1. amorphous InGaZnO4 quenched at 3 K/ps, Zn atom (bonded to 4 O at 1.88 to 2.01 Å), defect-free quenched configuration #8: HSE06 on r2SCAN geometries (remark: such values missed their lab check; a learned potential made the glass) ⁶⁷Zn NMR quadrupolar coupling parameter C_Q 21.9 MHz